Calculated properties

Fe_W–H_ad complex in free-standing monolayer 2H-WSe2 | DFT-HSE06 (remark: the same atoms are lower as another defect; such sites, shapes and spins missed their lab check) | Bader charge of the Fe atom (charge 0) 0.95 e | distance from the H atom to its nearest neighbour, Se (charge 0) 1.48 Å | height of the H atom above the sheet's outer atomic plane (charge 0) 1.17 Å | Bader charge of the H atom (charge 0) -0.07 e | net spin moment (charge -1) 4 μB | distance from the Fe atom to its nearest neighbour, Se (charge -1) 2.47 Å
zinc-blende GeSi [F-43m, cubic], Fe_Si | DFT-r2SCAN | Bader charge of the Fe atom (defect charge 0) 0.43 e